Calculated properties

DFT-r2SCAN predicts that a neutral Mn vacancy in ordered Mn$_{2}$Ga$_{0.5}$Al$_{0.5}$ (space group P-1) (Mn-rich chemical potentials, position 2i, (x, y, z) = (0.17, 0.84, 0.5)) has an E$_{f}$ of 1.3 eV.
DFT-r2SCAN predicts that a neutral Cr vacancy in CrB$_{4}$ (chromium tetraboride) (space group Pnnm) (in the chromium-rich limit) has an E$_{f}$ of 4.3 eV.
DFT-r2SCAN predicts that a neutral Ag vacancy in Ag$_{3}$AsO$_{4}$ (silver arsenate) (space group P-43n) (in the silver-rich limit) has an E$_{f}$ of 0.7 eV.
DFT-r2SCAN gives a neutral Y vacancy in Ir$_{3}$Y$_{2}$Ge$_{5}$ (space group Ibam) (in the yttrium-rich limit) an E$_{f}$ of 4.2 eV.
DFT-r2SCAN predicts that a neutral O vacancy in perovskite IrSrO$_{3}$ (space group Pnma) (Wyckoff position 8d at (0.21, 0.54, 0.71), in the O-rich limit) has an E$_{f}$ of 3.4 eV.
DFT-r2SCAN gives a neutral Cu vacancy in Cu$_{2}$PO$_{4}$F (space group C2/c) (8f site at (0.06, 0.24, 0.0), Cu-rich conditions) an E$_{f}$ of 3.5 eV.
r2SCAN+rVV10 predicts that a neutral Se vacancy in La$_{4}$SiAs$_{2}$Se (space group P2/m) (in the selenium-rich limit) has an E$_{f}$ of 5.2 eV.
DFT-r2SCAN predicts that a neutral O vacancy in WGd$_{6}$O$_{12}$ (space group R-3) (18f site at (0.04, 0.18, 0.89), O-rich conditions) has an E$_{f}$ of 6.0 eV.
DFT-r2SCAN gives a neutral Ba vacancy in Ba$_{3}$Si$_{6}$O$_{9}$N$_{4}$ (space group P3) (1c site (2/3, 1/3, 0.19), Ba-rich conditions) an E$_{f}$ of 10.1 eV.
r2SCAN+U predicts that a neutral Mo vacancy in MoVO$_{2}$ (space group Pc) (in the molybdenum-rich limit) has an E$_{f}$ of 0.9 eV.
r2SCAN+rVV10 gives a neutral Mn vacancy in Bi$_{2}$MnTe$_{4}$ (manganese bismuth telluride) (space group R-3m) (in the manganese-rich limit) an E$_{f}$ of 1.5 eV.
DFT-r2SCAN predicts that a neutral O vacancy in sodalite-type Al$_{6}$Ca$_{4}$O$_{12}$Te (in the oxygen-rich limit) has an E$_{f}$ of 6.4 eV.
DFT-r2SCAN predicts that a neutral Ta vacancy in LiTa3O8 (space group P21/c) (site 4e at 0.25 0.74 0.42, Ta-rich) has an E$_{f}$ of 14.4 eV.
DFT-r2SCAN predicts that a neutral Ge vacancy in MnP-type platinum monogermanide (in the germanium-rich limit) has an E$_{f}$ of 0.9 eV.
r2SCAN+U predicts that a neutral Li vacancy in FeLi$_{2}$F$_{5}$ (space group C2/c) (in the lithium-rich limit) has an E$_{f}$ of 6.7 eV.
DFT-r2SCAN gives a neutral Sr vacancy in Sr2Cu2CoO2S2 (space group I4/mmm) (Sr-rich) an E$_{f}$ of 4.9 eV.
r2SCAN+rVV10 predicts that a neutral Se vacancy in Bi$_{2}$Se$_{2}$S (space group R-3m) (in the selenium-rich limit) has an E$_{f}$ of 1.9 eV.
DFT-r2SCAN gives a neutral Dy vacancy in monoclinic dysprosium oxide (space group C2/m) (Dy-rich chemical potentials, position 4i, (x, y, z) = (0.14, 0, 0.49)) an E$_{f}$ of 13.3 eV.
DFT-r2SCAN gives a neutral Ag vacancy in Ag$_{5}$Sr (space group P6/mmm) (2c site (1/3, 2/3, 0), Ag-rich conditions) an E$_{f}$ of 0.6 eV.
r2SCAN+rVV10 gives a neutral Te vacancy in zinc-blende mercury telluride (in the tellurium-rich limit) (remark: ends as Hg on Te's site beside a vacancy of Hg) an E$_{f}$ of 1.4 eV.
DFT-r2SCAN predicts that a neutral Os vacancy in Os$_{2}$YbSi$_{2}$ (space group I4/mmm) (in the osmium-rich limit) has an E$_{f}$ of 1.8 eV.
DFT-r2SCAN gives a neutral Hf vacancy in ZrHf$_{12}$N$_{7}$ (space group R-3) (18f site at (0.05, 0.88, 0.33), Hf-rich conditions) an E$_{f}$ of 2.9 eV.
DFT-r2SCAN predicts that a neutral Ge vacancy in Fe$_{3}$Ge (space group Fm-3m) (in the germanium-rich limit) (remark: ends as Fe on Ge's site beside a vacancy of Fe) has an E$_{f}$ of 0.5 eV.
DFT-r2SCAN gives a neutral Ti vacancy in Ti$_{3}$Se$_{4}$ (space group C2/m) (under Ti-rich growth conditions, 2a site at x = 0, y = 0, z = 0) an E$_{f}$ of 1.4 eV.
r2SCAN+rVV10 gives a neutral N vacancy in C2H10Ce2F10N2 (space group C2/c) (N-rich) an E$_{f}$ of 0.7 eV.
DFT-r2SCAN gives a neutral S vacancy in ordered Mg$_{0.5}$Zn$_{0.5}$S (space group P-4m2) (in the sulfur-rich limit) an E$_{f}$ of 4.3 eV.
r2SCAN+rVV10 gives a neutral O vacancy in NbTlOBr$_{4}$ (space group C2) (in the oxygen-rich limit) an E$_{f}$ of 4.8 eV.
DFT-r2SCAN gives a neutral Sn vacancy in Sn$_{5}$Ba$_{3}$ (space group Cmcm) (4c site (0, 0.55, 0.25), under Sn-rich conditions) an E$_{f}$ of 0.9 eV.
DFT-r2SCAN predicts that a neutral Sr vacancy in PtZnSr$_{3}$O$_{6}$ (space group R-3c) (in the strontium-rich limit) has an E$_{f}$ of 7.7 eV.
DFT-r2SCAN predicts that a neutral C vacancy in ScCrC2 (space group P63/mmc) (C-rich) has an E$_{f}$ of 1.0 eV.
DFT-r2SCAN predicts that a neutral Ag vacancy in RhAgF$_{6}$ (space group P-1) (in the silver-rich limit) has an E$_{f}$ of 2.7 eV.
DFT-r2SCAN predicts that a neutral O vacancy in Na5Tb4Si4O16F (space group I-4) (site 8g at 0.2 0.76 0.07, O-rich) has an E$_{f}$ of 6.2 eV.